First-principles data

| compound | system | method | remark | adsorption energy for molecular (undissociated) adsorption, negative if favourable [eV] |
|---|---|---|---|---|
| amorphous HfO2 with 6.7 OH per nm² | HfCl4 adsorbed on a full inhibitor layer of 1,2-ethanedithiol (bound by ethanedithiol + OH* → C2H5S2* + H2O; 3.3 per nm²), less one molecule per cell,, 1.19 nm² cell | r2SCAN+rVV10 | not checked against measurements; one patch of a glass that a learned potential made | -1.29 |